Q: What does r²SCAN+rVV10 give for LaAgP2Se6 (P-31c)?
A: The enthalpy of formation is -0.66 eV per atom.

Q: What does r2SCAN meta-GGA give for ScHf3Fe8 (R3m)?
A: The enthalpy of formation is -0.24 eV per atom.

Task: estimate the r²SCAN+rVV10 result for C4H12N12Na2O6 (C2/m).
Answer: enthalpy of formation -0.48 eV per atom

Task: estimate the r²SCAN+rVV10 result for CaSc4Te6 (Cmcm).
Answer: enthalpy of formation -1.47 eV per atom

Task: estimate the r2SCAN meta-GGA result for NaBa4Am3O12 (Im-3m).
Answer: enthalpy of formation -2.83 eV per atom

Task: estimate the r2SCAN meta-GGA result for Nb12VAl3 (Pmmm).
Answer: enthalpy of formation -0.18 eV per atom

Task: estimate the r2SCAN meta-GGA result for GdNi2Ga3 (P6/mmm).
Answer: enthalpy of formation -0.58 eV per atom

Q: What does r2SCAN meta-GGA give for Ag2HgSF2 (Cmcm)?
A: The enthalpy of formation is -0.87 eV per atom.

Q: What does r²SCAN+rVV10 give for CsLiCrTe3 (P21/m)?
A: The enthalpy of formation is -0.80 eV per atom.

Task: estimate the r2SCAN meta-GGA result for MnCoPdAl (F-43m).
Answer: enthalpy of formation -0.54 eV per atom

Task: estimate the r2SCAN meta-GGA result for AgCrUS4 (Imma).
Answer: enthalpy of formation -1.18 eV per atom

Q: What does r2SCAN meta-GGA give for ScMgGaSn (Pmmm)?
A: The enthalpy of formation is -0.43 eV per atom.

Q: What does r2SCAN meta-GGA give for TiPt6Cu5 (Cmmm)?
A: The enthalpy of formation is -0.43 eV per atom.

Q: What does r2SCAN meta-GGA give for Dy5Au2Sb (I4/mcm)?
A: The enthalpy of formation is -0.89 eV per atom.

Q: What does r²SCAN+rVV10 give for Ra2ThS6 (P42/nmc)?
A: The enthalpy of formation is -1.90 eV per atom.

Task: estimate the r2SCAN meta-GGA result for Sc2V4Si3C3 (C2/c).
Answer: enthalpy of formation -0.68 eV per atom